Simulation summary

monoclinic CaCu<sub>2</sub>TiO<sub>4</sub> (C2/c) by DFT-HSE06 -> formation energy -2.19 eV atom⁻¹
monoclinic Ti<sub>11</sub>Mo<sub>10</sub>Al<sub>59</sub> (P2/m) by DFT-r2SCAN -> formation energy -0.39 eV atom⁻¹
Cs2KGaSb2 (Ibam) by r²SCAN+rVV10 -> formation energy -0.58 eV atom⁻¹
monoclinic LiNi<sub>4</sub>O<sub>8</sub> (C2/m) by r²SCAN+U -> formation energy -0.97 eV atom⁻¹
hexagonal Ni<sub>2</sub>AsTe (P-6m2) by DFT-r2SCAN -> formation energy -0.19 eV atom⁻¹
tetragonal NbIr<sub>2</sub> (I4/mmm), no spin by DFT-r2SCAN -> formation energy -0.36 eV atom⁻¹
orthorhombic Ca<sub>2</sub>MgCu<sub>2</sub> (Immm) by DFT-r2SCAN -> formation energy -0.10 eV atom⁻¹
trigonal NaTi<sub>2</sub>N<sub>3</sub> (P-3m1) by DFT-r2SCAN -> formation energy -1.50 eV atom⁻¹